Calculated properties

Formula; Space group; Theory; me* at 17° from the (100) plane normal [m_0]; Effective electron mass at 14° to the [011] direction [m_0]; Effective electron mass at 12° to the [01−1] direction [m_0]
PbVO(PO4); P-1, triclinic; r2SCAN+U; 4.0; 9.0; 37